Calculated properties

According to r2SCAN+rVV10, a freestanding HfO2 membrane with (100) faces and 6 cation layers, derived from the monoclinic P21/c polymorph (H2O adsorbed on both faces, 3 per 27 Å² on each) (remark: not checked against measurements) has a surface stress along the 5.18 Å cell edge (tensile positive) of -0.95 N/m, a surface stress τ transverse to the 5.18 Å unit-cell edge (τ > 0 tensile) of 0.64 N/m and an abs. shear surface stress (along the 5.18 Å cell axis) of 0.07 N/m.